r2SCAN+rVV10 run on I4 In1 Li1 [No. 14] finished: elastic stiffness C44 = 7.0 GPa, elastic stiffness C55 = 8.4 GPa, elastic stiffness C66 = 5.5 GPa, elastic stiffness C15 = 3.0 GPa, elastic stiffness C25 = -1.4 GPa, elastic stiffness C35 = 0.5 GPa
DFT-r2SCAN run on Bi1 F1 O4 S1 [No. 12] finished: elastic stiffness C11 = 97.9 GPa, elastic stiffness C12 = 28.9 GPa, elastic stiffness C13 = 41.2 GPa, elastic stiffness C22 = 180 GPa, elastic stiffness C23 = 37.5 GPa, elastic stiffness C33 = 134 GPa
DFT-r2SCAN run on Nb1 Pd1 Ta6 [No. 65] finished: unscreened Drude plasma energy = 4.57 eV, smallest eigenvalue of the unscreened plasma frequency tensor = 3.72 eV, lowest plasmon energy = 22.13 eV, plasmonic quality factor −ε1/ε2 at 633 nm = 0.53, percentage of solar radiation absorbed by an opaque slab = 31 %, fraction of daylight transmitted by a 10-nm-thick film = 20 %
r2SCAN+U run on Mo1 O6 Pu1 [No. 14] finished: magnetization M = 0.00 μB per atom
r2SCAN+rVV10 run on Au1 Ge1 Sb1 [No. 5] finished: optical absorption per unit volume of a small spherical particle in water between 400 and 700 nm = 7.7 μm²/μm³, optical absorption per unit volume of a small spherical particle in water between 700 and 1350 nm = 1.7 μm²/μm³
DFT-r2SCAN run on Y2Ir12P7 [P-3] finished: Vzz(Y) = -0.84 ×10²¹ V/m², EFG asymmetry (Y) = 0.00
r2SCAN+rVV10 run on As1 Au1 S1 [No. 29] finished: in-plane electron mass = 0.34 mₑ, me* (DOS) = 0.70 mₑ, electron effective density of states (Nc) at room temperature = 1.5e+19 per cm³, CB1–CB2 separation = 0.14 eV, mh = 0.55 mₑ, hole eff. mass (in-plane) = 0.79 mₑ
DFT-r2SCAN run on Au1 Cu2 La3 [No. 164] finished: absorptive part of the interband relative permittivity at 3 eV = 7.5, absorptive part of the interband relative permittivity at 5 eV = 6.8
r2SCAN+rVV10 run on Ag1 Br1 Cl1 [No. 8] finished: nearest-neighbour Ag–Cl distance = 2.48 angstrom, nearest-neighbour Ag–Br distance = 2.59 angstrom
DFT-r2SCAN run on Ge2 Sr1 Zn2 [No. 12] finished: electronic density of states at the Fermi level N(EF) = 0.093 per eV per atom
r2SCAN + spin-orbit coupling run on Br1 H2 I1 O2 Sr2 [No. 8] finished: magnitude of the valence-band spin splitting = 9 meV, valence-band spin-splitting strength αv = 0.12 eV Å, spin splitting of the conduction band = 0.00 meV
DFT-r2SCAN run on Cu1 Pd2 Zn1 [No. 225] finished: formation energy from the elements = -0.42 eV/atom
DFT-r2SCAN run on TiRu3Ga2 [P4/mmm] finished: free-carrier plasma frequency = 5.54 eV, root mean square (RMS) electron velocity on the Fermi surface = 4.91 ×10⁵ m/s, ρ0 × λ = 9.20 ×10⁻¹⁶ Ω m², smallest intraband plasma frequency = 4.93 eV, ωp,max = 5.82 eV, ρλ product along the best axis = 8.78 ×10⁻¹⁶ Ω m²
DFT-r2SCAN run on Cu1 S4 Sc1 Ti1 [No. 74] finished: n(Cu 3d) per atom summed over filled states = 9.7, DOS-weighted average of E − EF over occupied Cu 3d states = -2.02 eV, n(Sc 3d) per atom summed over filled states = 1.7, n(Ti 3d) per atom summed over filled states = 2.6, DOS-weighted average of E − EF over occupied Ti 3d states = -3.33 eV, n(S 3p) per atom summed over filled states = 4.8
r2SCAN+rVV10 run on H2 Se1 Si1 [No. 52] finished: Vzz(Si) = -4.97 ×10²¹ V/m², EFG asymmetry (Si) = 0.86, Vzz(H) = 1.38 ×10²¹ V/m², EFG asymmetry (H) = 0.02, H quadrupolar coupling constant CQ (absolute value) = 0.095 MHz, highest nuclear quadrupole resonance frequency of hydrogen = 0.072 MHz
DFT-r2SCAN run on Ag5 Al5 Mg2 [No. 47] finished: real permittivity ε′ at 633 nm = -12, imaginary permittivity ε″ at 633 nm = 26